Calculated properties

## orthorhombic perovskite CsPbCl₃
r²SCAN shifted to the HSE06 gap + SOC results
refractive index n along [100] at λ = 589 nm: 2.13
refractive index n_b at 589 nm: 2.16
index of refraction along c at a wavelength of 589 nm: 2.12